First-principles data

With DFT (r2SCAN), we obtain for hexagonal Mg4PoSe3 (P-6m2) a cell volume per atom of 22.6 Å^3/atom.
Calculations on cubic palladium ditelluride(100) surface (Pa-3) (slab: large) with DFT (r2SCAN) yield a H adsorption energy (r2SCAN) of 0.40 eV, a CO adsorption energy (r2SCAN) of -0.26 eV and a r2SCAN adsorption energy of H relative to that of CO of 0.66 eV.
With DFT (r2SCAN), we obtain for tetragonal Hf2ScNa2As3S2 (I4/mmm) (face: (0 0 1)) an area fraction of {001} facets in the Wulff shape of 54 %.
Calculations on orthorhombic ordered CuIn0.5Ga0.5Pb2(100) surface (Ima2) (slab: large) with DFT (r2SCAN) yield a H adsorption energy (r2SCAN) of 0.74 eV.